Computed values

WC run on CaIrSn, (100)-oriented film, ca. 11 Å thick, in the ordered crystal's own setting finished: density of states within about 0.2 eV of the Fermi energy = 0.601 states/eV per atom
HSE06 run on Pd2AuBi in Fm-3m, (110) facet, d_slab = 7.0 Å finished: density of states within about 0.2 eV of the Fermi energy = 0.315 states/eV per atom
r2SCAN run on ordered Hf2Ge0.5Si0.5 in I422, (100) facet, d_slab = 6.5 Å finished: density of states within about 0.2 eV of the Fermi energy = 0.716 states/eV per atom
PBEsol+SOC run on URh2Ge2 in P4/nmm (remark: not the ground state; doubtful) finished: density of states within about 0.2 eV of the Fermi energy = 1.614 states/eV per atom, max. atomic spin moment ms = 1.254 μB, largest orbital moment magnitude on any atom = 2.183 μB
r2SCAN run on ordered W0.5Mo0.5 in Fd-3m, (111) facet, d_slab = 10.9 Å finished: density of states within about 0.2 eV of the Fermi energy = 0.426 states/eV per atom
r2SCAN+SOC run on CaPtGa2 in Cmcm finished: density of states within about 0.2 eV of the Fermi energy = 0.387 states/eV per atom
r2SCAN+SOC run on Y6PdCu5 in Cmmm, (010) surface, 14.6 Å film finished: density of states within about 0.2 eV of the Fermi energy = 0.723 states/eV per atom
r2SCAN run on TaRuCo2 in I4/mmm, (100) facet, d_slab = 5.5 Å finished: density of states within about 0.2 eV of the Fermi energy = 1.419 states/eV per atom
LDA run on MgPtAs in F-43m, (110) facet, d_slab = 10.7 Å finished: density of states within about 0.2 eV of the Fermi energy = 0.355 states/eV per atom
optB88-vdW run on Pd5AuIn6 in P2/m, (001) surface, 20.9 Å film finished: density of states within about 0.2 eV of the Fermi energy = 0.360 states/eV per atom
HSE12s run on Sc2SiSe in R-3m, (11-20) facet, d_slab = 11.3 Å finished: density of states within about 0.2 eV of the Fermi energy = 0.209 states/eV per atom
r2SCAN run on Fe5Co4 in I4/mmm, (110) facet, d_slab = 5.9 Å finished: density of states within about 0.2 eV of the Fermi energy = 0.679 states/eV per atom, degree of spin polarisation around EF = -66.95 %, max. atomic spin moment ms = 3.088 μB